DFT results

Crystal  Space group  Theory  Result
monoclinic Y6Mn3Ni7Ga2  C2/m, No. 12  r²SCAN  magnetic moment 0.00 μB/atom
trigonal Na2In3Bi3  P3m1, No. 156  r²SCAN  volume 32.8 Å³/atom